r²SCAN, for the best-conducting or the mean polarisation run on MgPd2Al intermetallic in Fm-3m finished: lowest plasmon energy ħω_p (highest-conductivity or averaged polarization) = 15.93 eV
r²SCAN, for the best-conducting or the mean polarisation run on barium magnesium germanide Ba2MgGe2 in P4/mbm (remark: above a zero of ε1 at 0.63 eV that is too damped to count) finished: lowest plasmon energy ħω_p (highest-conductivity or averaged polarization) = 9.49 eV